| Crystal | Space group | System | Method | Result |
|---|---|---|---|---|
| Al$_2$InP$_2$As | P3m1 | $\mathrm{Ge_{P}}$ (next to 4 Al), 1 in 8 | DFT-PBEsol | a 4.001 Å; c lattice constant 9.974 Å; average of the 4 shortest interatomic distances from the doping site 2.441 Å; change in cell volume per atom 0.981 % |
| ordered Sn$_{0.5}$Si$_{0.5}$O$_2$(1 0 0) | P2$_1$ | 9.3 Å film | HSE06@PBE | calculated lowest direct band-gap energy E$_{dir}$ 4.266 eV |
| Cd$_2$CaC$_3$N$_6$(0 1 0) | C2/m | 5.3 Å film | DFT-r2SCAN | electron affinity (EA) 2.64 eV |
| ordered Mg$_{0.5}$Zn$_{0.5}$O | R$\bar{3}$m | $\mathrm{Bi_{Zn}}$, 1 in 8 | DFT-r2SCAN | substitution energy 5.25 eV |